Crystal & Space group & Theory & Remark & Result \\
\hline
AlScO3 & C2/m, monoclinic & r2SCAN meta-GGA & doubtful: it includes the strain energy of another functional's geometry & ΔEf -3.60 eV per atom \\
ordered Ge0.75Si0.25O2 & R-3, rhombohedral & DFT-LDA & - & calculated band gap 1.66 eV \\